Formula, Space group, Case, Theory, Remark, Result
F at the Cu(111)/TiN(111) coincidence interface with N-terminated TiN, -, "1 solute per 0.66 nm², 4:3 surface unit cell match, twist angle 30°, TiN strain -2.4% and -2.4%", r2SCAN, "this method missed its lab check; an idealized interface, with no sites tried inside the TiN", "change in ideal work of separation per segregant atom, Rice-Wang thermodynamic model, segregant on the TiN fracture surface (negative if embrittling) -2.65 eV; change in Griffith work of interfacial separation due to the solute, per unit area, solute on the TiN free surface after cleavage -0.64 J/m²"
InGaZnO₄ quenched into the amorphous state at 270 K ps⁻¹, -, "O atom (bonded to 2 Ga and 1 Zn at 1.83 to 1.97 Å), quenched sample no. 4, free of defects", HSE06 on r²SCAN geometries, such values missed their lab check; a learned potential made the glass, ¹⁷O quadrupole coupling constant (C_Q) 6.16 MHz
polar orthorhombic (space group No. 29) HfO₂ co-substituted with Gd (6.25% of cation sites) and Ti (3.12% of cation sites) plus compensating O-site vacancies (1.56% of O sites), -, "σ = 0, Hf₂₉Gd₂TiO₆₃ SQS (one configuration), homogeneous P reversal through P4_2/nmc", HSE06 on r²SCAN+rVV10 geometries, not checked against measurements; the tetragonal structure is distorted, polarization switching barrier 41.1 meV per formula unit
gallium arsenide, "F4̄3m, No. 216", "Al_Ga at the ISF on the (111) plane, net charge 0 e", HSE06 on r²SCAN geometries (VASP), not checked against measurements, "ΔE_seg (site adjacent to the fault plane, nearest position, negative = segregation favored) -0.011 eV"
wurtzite AlN with B on 4.17% of the cation sites, -, "(0001) film at +2% biaxial strain, one quasi-random Al46B2N48 cell, uniform polarization reversal through the layered hexagonal structure", PBEsol, -, "c-axis spontaneous polarization, half the polarization change on switching 126.2 μC/cm2"
*CHCHCCHC + *O → *CCHCCHC + *OH on Ni(111), -, -, rev-vdW-DF2, -, "length of the breaking C-H bond in the transition state 1.37 angstrom; H-O bond length in the transition state (forming bond) 1.27 angstrom; abs(ν_imag) at the TS, rigid slab 1576 cm^-1; net Bader charge on the adsorbate in the activated complex -1.74 e; ZPE(TS) − ZPE(reactant state) -0.16 eV"
BH₃ on the (0001) surface of ruthenium precovered with 5.9 chlorine atoms per nm², -, slab area 1.02 × 10⁻¹⁴ cm² per cell, RPBE//rev-vdW-DF2, the same calculation in rev-vdW-DF2 missed its lab check on clean surfaces, "surface binding energy of the adsorbate, Eb (negative if bound) -1.55 eV; ΔΔE_ads vs. clean surface (positive = weaker binding) 0.82 eV"
4H-silicon carbide, -, "vacancy on the C sublattice paired with As replacing Si, on the hexagonal C and hexagonal Si sites, net moment 1 μB at charge +2 and 0 μB at charge +1", DD-r²SCAN, -, (2+/1+) charge transition level above the VBM 1.05 eV; (2+/1+) charge transition level below the CBM 2.45 eV
the gas-phase dissociation TiCl(OH)⁻ → Ti(OH)⁻ + Cl, -, -, ωB97M-V//ωB97X-D3(BJ), not checked against measurements, dissociation energy D_0 5.31 eV
LaAlO₃ (perovskite), -, Imma phase under +2% (001) epitaxial strain, r²SCAN+rVV10, not checked against measurements, ECoN(Al) 6; greatest distance of any Al atom from its ideal site 0.00 angstrom; greatest distance of any O atom from its ideal site 0.23 angstrom
C, Fd-3m, "Ge on C's site next to a vacancy of C, net spin 1 μB at charge -1 and 0 μB at charge -2", HSE06, -, (1-/2-) charge transition level above the VBM 2.76 eV; (1-/2-) charge transition level below the CBM 2.53 eV
the reaction SiH2Br2* → SiHBr2* + H* on Mo(111), -, -, harmonic transition-state theory on RPBE//rev-vdW-DF2, it probably has a faster way to split; the saddle is mainly another motion than the bond's breaking; further bonds break past the saddle, "log₁₀ of the forward rate constant kf (s⁻¹) at 200 °C 12.4; log₁₀ of the forward rate constant kf (s⁻¹) at 300 °C 12.4; log₁₀ of the forward rate constant kf (s⁻¹) at 400 °C 12.5; 300 °C reverse rate constant per site at unit coverages, log10(k/s⁻¹) -7.1; log10 of the reactive sticking probability at 300 °C -4.5"
α-cristobalite SiO₂(101) with 4.9 Q³ silanols/nm², -, "C atom (in C2F4; bonded to 2 F and C, and to Si of the surface) of reacted C2F4 (turned into C2HF4O (with OH from the slab, on Si)), adsorption density 0.61 nm⁻²", r²SCAN ΔSCF on r²SCAN+rVV10 geometries, "its lab check passed, but had no case like this; other products may be lower", "C 1s core-level binding energy (CLBE, from the surface's pre-adsorption vacuum level, aligned to one measured peak) 294.80 eV"
gas-phase dissociation CuH(vtms)⁺ (rearranged) → CuH⁺ + SiMe3(vinyl), -, vtms: vinyltrimethylsilane, ωB97M-V//ωB97X-D3(BJ), not checked against measurements, dissociation energy D_0 3.06 eV
a free-standing (101) film of 6 cation layers cut from rutile (P42/mnm) TiO2, -, "2×1 cell, with 1 NH3 taken up on each face per 50 Å² cell", one-shot HSE06 on r²SCAN+rVV10 orbitals and geometries, not checked against measurements; sensitive to the arrangement of H; one-shot gaps come out too wide in this compound; the k-mesh can miss a band edge, Eea relative to the bulk conduction-band edge (mean of both sides) 2.48 eV
"AlN(0001)-(2×2)-Al_ad, clean surface", -, "reaction GeH4(g) → GeH3* + H* (dissociative adsorption; GeH3 goes to the Al rest atom and H to the Al adatom) at an adatom and the nearest rest atom (bare Al and bare Al), slab model with a 1.00 nm² lateral cell", rev-vdW-DF2//r²SCAN+rVV10, r2SCAN+rVV10 missed its lab check on barriers; one fragment hasn't reached its own site, activation energy from the adsorbed state 0.21 eV; apparent barrier referenced to separated reactants -0.25 eV; overall energy barrier (largest rise from any state to a later one) 0.21 eV
the gas-phase dissociation CBrI → CI + Br, -, -, PBE0-D3(BJ)//ωB97X-D3(BJ), not checked against measurements, D_0 2.78 eV
O_S in free-standing monolayer GaS, -, -, r²SCAN+rVV10, such values missed their lab check, (0/1-) charge transition level above the VBM 3.04 eV; (0/1-) charge transition level below the CBM -0.24 eV; position of the 0/-1 defect transition level relative to E_vac -3.45 eV
NH₄⁺-assisted cleavage by F⁻ of the Si–O bond in a Si(OSiH₃)₂F-OSiH₃ cluster representing SiO₂ in water, -, "explicit solvation by 3 extra waters, 1 molar etchant in preassociated form, associative channel", PBE0-D3(BJ)/SMD//B3LYP-D4, this method missed its lab check, "Gibbs free energy of the reactant complex relative to the separated reactants at 25 °C 20.3 kJ/mol; Gibbs energy of activation Δ‡G for TS1 measured from the isolated reactants (formation of the Si-F bond, 25 °C) 32.8 kJ/mol; Gibbs free energy of the first intermediate (adduct) relative to the separated reactants at 25 °C 12.2 kJ/mol; relative free energy of TS2 at 25 °C (Si-O bond formation, separated reactants taken as zero) 50.8 kJ/mol; ΔG(IM2) relative to isolated reactants (adduct, T = 25 °C) 44.8 kJ/mol; ΔG(TS3, 3 H transfers) vs. separated reactants at 25 °C 76.0 kJ/mol"
"Si(100)-(2×1), with one H on each dimer atom", -, "reaction Si-H* + HfCp2Cl2 → Si-Cl* + HfH(C5H5)2Cl (HfCp2Cl2 = dichlorobis(cyclopentadienyl)hafnium), 1.18 nm² cell", r²SCAN+rVV10, not checked against measurements, "ΔE, separated reactants → adsorbed products 0.33 eV; ΔE_rxn (separated reactants → separated products) 0.80 eV; desorption energy E_des of the gas-phase product 0.46 eV"
SbO⁺ + OH + 2e⁻ channel in electron ionization of gas-phase SbO(OH), -, -, B2GP-PLYP-D3(BJ)//ωB97X-D3(BJ), not checked against measurements, 0 K thermochemical threshold energy 11.59 eV
gas-phase reaction CaF2 → CaF + F, -, -, r²SCAN-D4//PBE0-D3(BJ), not checked against measurements, bond strength as the dissociation enthalpy at T = 298 K 586.4 kJ/mol
dissociation of adsorbed cyclo[C(CCH)CCHCHCH] into cyclo[C(CC)CCHCHCH]* and H* on Al/Ni-terminated NiAl(110), -, -, optB88-vdW//rev-vdW-DF2, the same calculation in rev-vdW-DF2 missed its lab check, Ea from the adsorbed reactant 1.03 eV
adsorbate-free α-Al₂O₃(0001), -, "ordered monolayer of the carboxylic acid C19H38O2 (R-COOH → RCOO* + H*, R = octadecyl, H* on a surface anion), 2.56 × 10¹⁴ molecules/cm², 1 per cell", rev-vdW-DF2, "a surface atom has sunk, which raises the work function, and another form may be as low", number of gauche dihedrals in the tail chains 0 per cell; mean count of surface attachment bonds 1 per molecule; d(O_mol–Al_surf) 1.79 angstrom